{"formula": "additional N atom in a-W64B20N16", "case": "in one cell, at the highest saddle of the easiest endless path, with nearby atoms B 1.41, W 2.02, W 2.06 Å away", "xc": "r2SCAN", "remark": "a learned potential made the glass", "imaginary vibrational wavenumber of the nitrogen atom in a frozen host matrix, lowest of three modes [cm^-1]": 99, "rigid-host ν_vib(N) for the middle of the three modes [cm^-1]": 430, "highest of the three N vibrational frequencies with host atoms fixed [cm^-1]": 828}